DFT results

[PET-OMat-S (machine-learned potential)] CsMg4P3 [No. 123]: volume = 25.6 Å³ per atom